At the DD-RSH-CAM level, a N-for-Se substitution in MgZnSe₂ in P4̄m2 (atomically ordered alloy) shows a d_min(N–Se), q = +3 of 1.84 Å, an off-center displacement of N (charge state +3) of 1.09 Å, a d_min(N–Se), q = +1 of 1.96 Å, an off-center displacement of N (charge state +1) of 1.25 Å, a d_min(N–Zn), q = 0 of 1.95 Å and an off-center displacement of N (charge state 0) of 0.60 Å.